Simulation summary

At the r²SCAN level, Zr₃GaC [Cmcm] shows a formation energy per atom of -0.78 eV atom⁻¹.